Simulation summary

Ta at the Σ11 (113)[1-10] symmetric tilt grain boundary in bcc Mo, one solute atom per 0.99 nm² by DFT (r2SCAN) (remark: not checked against measurements) => free surface segregation energy E_seg (bulk Mo substitutional reference, as-cleaved solute site, exothermic negative) 0.19 eV